Computed values

Q: What does GGA-PBEsol give for trigonal Ag4CuIn (P3m1) (remark: without LO-TO splitting)?
A: The highest-frequency Γ mode without LO–TO splitting is 200 1/cm.

Q: What does r²SCAN give for monoclinic Ga5N4Sb (Cm)?
A: The avg. NN distance at the N site (4 neighbors) is 2.004 Å.

Q: What does PET-OMAD-S (machine-learned potential) give for rhombohedral Al3As7Ga3In (R3m)?
A: The mean κ_lat (T = 300 K) is 15.36 W/m-K, the in-plane (⊥ c) lattice thermal conductivity at 300 K is 18.05 W/m-K, the lattice thermal conductivity parallel to c (300 K) is 9.975 W/m-K and the mean phonon thermal conductivity κph at 300 K, excluding phonon-isotope scattering is 15.47 W/m-K.

Q: What does GGA-PBEsol give for Ba4YLu3O10 (C2) (remark: doubtful)?
A: The harmonic mean of the directional hole effective masses is 0.905 m_0.

Task: estimate the GGA-PBEsol result for monoclinic Ca2CrN2 (C2/m).
Answer: cell volume per atom 15.1 Å³/atom

Task: estimate the revTPSS result for NiBiTe (P3m1).
Answer: D(E) averaged from about 0.4 eV below to about 0.4 eV above EF 0.448 states/eV per atom

Q: What does r²SCAN give for tetragonal CoNb2 (I4/mcm) (+3% biaxial strain in the (110) plane, other dimensions held) (remark: without LO-TO splitting)?
A: The highest-frequency Γ mode without LO–TO splitting is 267 1/cm.

Q: What does r²SCAN give for MoN (P63/mmc) (-0.5% uniaxial strain along [0001])?
A: The average lateral strain is 0.138 %.

Task: estimate the HSE12s result for tetragonal Ta2TiW2 (I4mm).
Answer: theoretical band gap Eg 0.00 eV

Q: What does GGA-PBEsol give for Sr4Sn4AsP3 (Cm)?
A: The bulk elastic modulus is 35 GPa.

Task: estimate the DFT-LDA result for hexagonal AuPY (P-6m2).
Answer: heat of formation -1.05 eV/atom

Q: What does GGA-PBEsol give for tetragonal MoRuV6 (P4/mmm)?
A: The cell volume per atom is 13.2 Å³/atom.